Calculated properties

formula & symmetry & system & theory & result \\
\hline
Sc$_2$GaN$_3$ (scandium gallium nitride) & I4/mmm, #139 & on the lattice of Sc2InN3 & DFT (PBE) & c$_{33}$ 172.6 GPa; c$_{44}$ 135.6 GPa; Voigt-Reuss-Hill Poisson ratio ν$_{VRH}$ 0.191; polycrystalline longitudinal sound velocity 7.459 km s⁻¹; polycrystalline transverse sound velocity 4.610 km s⁻¹; Debye temperature Θ$_D$ from the average sound velocity 659.9 K \\
As$_4$Ga$_5$Sb & R3m, #160 & -2% biaxial strain in the (10-10) plane & GFN1-xTB (tight binding) & atomic volume 24 Å3/atom \\